DFT results

We ran rev-vdW-DF2 on the decomposition of chemisorbed or physisorbed AlClI to surface-bound AlCl and I on Al/Ni-terminated NiAl(110) and found that its r(Al···I) of the scissile bond in the transition structure is 4.31 Å, its transition-state imaginary-mode wavenumber with immobile slab atoms, sign dropped is 55 cm^-1, its net QTAIM charge on the adsorbate in the transition state is 0.34 e and its ZPE correction to E_a,fwd is -0.01 eV.
When Al(CH3)ClI* → Al(CH3)Cl* + I* on the Al-terminated Al3Ti(110) surface is calculated with rev-vdW-DF2, the r(Al···I) of the scissile bond in the transition structure is 3.17 Å, the transition-state imaginary-mode wavenumber with immobile slab atoms, sign dropped is 22 cm^-1, the net QTAIM charge on the adsorbate in the transition state is -1.09 e and the ZPE correction to E_a,fwd is 0.00 eV.
We ran rev-vdW-DF2 on the reaction AlFI2* → AlFI* + I* on Al-terminated γ-TiAl(110) and found that its r(Al···I) of the scissile bond in the transition structure is 3.33 Å, its transition-state imaginary-mode wavenumber with immobile slab atoms, sign dropped is 32 cm^-1, its net QTAIM charge on the adsorbate in the transition state is -1.37 e and its ZPE correction to E_a,fwd is -0.01 eV.
When the splitting of surface-bound Al(N(CH3)2)I into adsorbed Al(N(CH3)2) and one iodine adatom on an Al3Ta(110) slab terminated by aluminum is calculated with rev-vdW-DF2, the r(Al···I) of the scissile bond in the transition structure is 5.52 Å, the transition-state imaginary-mode wavenumber with immobile slab atoms, sign dropped is 14 cm^-1 and the ZPE correction to E_a,fwd is -0.01 eV.
We ran rev-vdW-DF2 on AlI2* → AlI* + I* on the Al-terminated θ-CuAl2(001) surface and found that its r(Al···I) of the scissile bond in the transition structure is 3.37 Å, its transition-state imaginary-mode wavenumber with immobile slab atoms, sign dropped is 26 cm^-1, its net QTAIM charge on the adsorbate in the transition state is -0.96 e and its ZPE correction to E_a,fwd is -0.02 eV.
When the decomposition of chemisorbed or physisorbed AlFI3 to surface-bound AlFI2 and I on Al/Ir-terminated IrAl(110) is calculated with rev-vdW-DF2 (remark: the saddle has no imaginary mode on a rigid slab; the barrier may be too low, as DFT didn't follow the whole path), the r(Al···I) of the scissile bond in the transition structure is 3.39 Å, the net QTAIM charge on the adsorbate in the transition state is 0.00 e and the ZPE correction to E_a,fwd is 0.00 eV.